Sc8S5O7 in C2 by vdW-DF-cx (remark: doubtful: it includes the strain energy of another functional's geometry) => formation energy -2.89 eV/atom
MgCuSn in F-43m by DFT (r2SCAN) => formation energy -0.19 eV/atom
CuHg2InSe4 in Cm by vdW-DF3-opt1 => formation energy -0.25 eV/atom
barium hexafluorohafnate in R-3m by PET-MAD-S 1.6 (machine-learned potential) => formation energy -4.18 eV/atom
HfTe4 in P4/mcc by LAK => formation energy -0.47 eV/atom
AgGaGe5 in P4/mmm by rev-vdW-DF2 (remark: doubtful: it includes the strain energy of another functional's geometry) => formation energy 0.22 eV/atom
NbCo4Al5 in P4/mmm by SCAN => formation energy -0.62 eV/atom
CsVSe3 in C2221 by DFT (r2SCAN) => formation energy -1.03 eV/atom
lanthanum scandate in R3c by SOGGA => formation energy -3.55 eV/atom
AuIn2Ag2Sb in R-3m by DFT (r2SCAN) => formation energy -0.07 eV/atom
Cu2YGaS4 in I-4 by DFT (LDA) => formation energy -0.98 eV/atom
CuAu2BiIn in P3m1 by DFT (r2SCAN) => formation energy 0.01 eV/atom
Hf2TiZrN4 in P2/m by TM => formation energy -1.85 eV/atom
Cs2Na3LiF6 in C2 by DFT-PBEsol => formation energy -2.70 eV/atom
Ba2SrAg in P4/mmm by WC => formation energy -0.11 eV/atom
Hf3Zr2SSe9 in P3m1 by vdW-DF2 => formation energy -1.40 eV/atom
Ge4SnC3 in P3m1 by DFT-PBEsol => formation energy 0.67 eV/atom
Cu2ZnGa2Se5 in Cm by DFT-PBEsol => formation energy -0.49 eV/atom
Al3P2As in C222 by PET-OMat-S (machine-learned potential) => formation energy -0.57 eV/atom
SnGeSSe in R3m by SCAN+rVV10 => formation energy -0.31 eV/atom
Y4Zr in I4/m by rev-vdW-DF2 => formation energy 0.08 eV/atom
NaAcPb2Se2S2 in Imm2 by DFT (r2SCAN) => formation energy -1.38 eV/atom
Pb8SSe3Te4 in R-3m by GAM => formation energy -0.36 eV/atom
Ca2WO5 in C2/c by DFT (r2SCAN) => formation energy -2.93 eV/atom